Task: estimate the PBEsol ΔSCF on r2SCAN+rVV10 geometries result for a surface Hf atom (bonded to 6 O, and to Cl of the adsorbate; 1.8 Å below the adsorbate-free surface's top heavy atom) beside intact adsorbed AlMe2Cl on hydroxylated m-HfO₂(1̄11) with terminal and bridging OH coverages of 2.3 and 2.3 nm⁻² (adsorbate coverage of 0.76 per nm²) (remark: its lab check passed, but had no case like this; less sure for a transition metal in a compound).
Answer: ΔBE(Hf 4f7/2) vs. the substrate peak 0.10 eV